First-principles data

a MoVH(010) slab [Cm] (7.9 Å thick film) was studied in AM05, where its average DOS within approximately ±0.2 eV of the Fermi level equals 0.616 states/eV per atom.